* BiCu3La3As3 (01-12) surface (space group R3c): r2SCAN surface energy σ 0.93 J m-2
* Ti4N3 (space group Cmmm): linear response in PBEsol total EPC strength 0.40